According to transition-state theory on optB88-vdW//r²SCAN+rVV10, the reaction Ru(tmm)(CO)3 → Ru(CO)3* + tmm* (Ru(tmm)(CO)3 = tricarbonyl(trimethylenemethane)ruthenium) at a full inhibitor layer of butyltrihydroxysilane (bound by Si(nBu)(OH)3 → SiC4H11O3* + ½ H2; 5.4 per nm²) on clean Cu(111) (1.48 nm² periodic slab, gas held at 10 Pa) (remark: not checked against measurements; a surface atom is drawn up, over an unknown barrier; from a constrained structure, not a true saddle; its electronic state is in doubt; the reference layer relaxed to a lower form; with estimated vibrations) has a base-10 logarithm of the unimolecular rate constant from the adsorbed state in s⁻¹ at 250 °C of -22.2. At the transition-state theory on optB88-vdW//r²SCAN+rVV10 level, the reaction WF6 → WF5* + F* at a full inhibitor layer of acetic acid (bound by AcOH → C2H3O2* + ½ H2; 7.4 per nm²), less one molecule per cell, on clean W(110) (1.48 nm² periodic slab, gas held at 10 Pa) (remark: not checked against measurements; from a constrained structure, not a true saddle; the inhibitors move aside, over an unknown barrier; with estimated vibrations) shows a log10(k_rev/s⁻¹) at 400 °C of 3.0. According to transition-state theory on ωB97M-V//r²SCAN+rVV10, the reaction O-[C6H12BO2]* + Hf(NMe2)4 → O-Hf(NMe2)3* + [C6H12BO2]NMe2 (Hf(NMe2)4 = tetrakis(dimethylamido)hafnium) at a full inhibitor layer of pinacolborane (bound by HBpin + H* → BC6H12O2* + H2; 3.3 per nm²), less one molecule per cell, on amorphous HfO2 with 6.7 OH per nm² (1.19 nm² cell, gas at 10 Pa) (remark: not checked against measurements; from a constrained structure, not a true saddle; one patch of a glass that a learned potential made; the true top may be higher; with estimated vibrations) has an Arrhenius activation energy E_a with the adsorbed state as initial state, T = 250 °C of 1.21 eV, a base-10 logarithm of the unimolecular rate constant from the adsorbed state in s⁻¹ at 250 °C of -4.2, a log10(k_rev/s⁻¹) at 250 °C of 7.0 and a log10 of the reaction probability per surface collision at 250 °C of -14.0. At the optB88-vdW//r²SCAN+rVV10 level, the reaction Ru(acac)3 → Ru(acac)2* + acac* (Ru(acac)3 = tris(acetylacetonato)ruthenium) at a full inhibitor layer of aniline (bound by aniline → C6H6N* + ½ H2; 1.9 per nm²), less one molecule per cell, on bare Ru(0001) (1.57 nm² cell) (remark: not checked against measurements; its electronic state is in doubt) shows a ΔE_r for forming the adsorbed products from the non-interacting reactants of -2.19 eV.